Calculated properties

compound; space group; system; functional; remark; V/N [Å³ per atom]
BaCdOPo; P6_3mc, no. 186; -; PBEsol+U; -; 28.6
CPbSi4; Imm2, no. 44; ε_[010] = -2.4%, uniaxial; DFT-PBEsol; -; 18.8
LiTlS; P3m1; -; MS1; -; 24.4
copper(III) fluoride (CuF3); P6_322, no. 182; -; DFT-HSE06; -; 11.0
LaMnSi3; Fmm2; -; mBEEF; -; 17.1
Pd2Sc3Zn; P4/mmm, no. 123; -; vdW-DF3-opt1; -; 17.6
Al4Ge3P4Si; Cm, no. 8; -; r²SCAN+SOC; -; 21.2
LuO6PSr2; Fm-3m, no. 225; starting from the Fm-3m structure; vdW-DF-cx; -; 11.8
N4NbRuZr2; Pmm2, no. 25; -; r²SCAN+rVV10; -; 11.6
Cu3Ni2Ru; P3m1, no. 156; -; DFT-PBEsol; -; 11.5
Hf2P3Si; P-4m2, no. 115; -; MACE-MPA-0 (machine-learned potential); -; 16.5
BeMg3S3Se; R3m, no. 160; -; DFT-r2SCAN; -; 21.4
Ca2La4Hf2ON; I4/mmm; -; PET-OMat-S (machine-learned potential); -; 25.4
O6Pt2Ti; P-31m, no. 162; -; PET-OMat-S (machine-learned potential); -; 10.9
Cu6In2N; Fm-3m, no. 225; -; HISS; -; 13.5
Mg3S3TeZn; Pm, no. 6; -; rMS-RPBEl; doubtful: the cell isn't fully relaxed; 24.9